Simulation summary

NaBiV2O6 (I4mm, tetragonal) by r2SCAN → formation energy -2.25 eV per atom
La3NiAs5 (P6_3/mcm, hexagonal) by r2SCAN → formation energy -1.12 eV per atom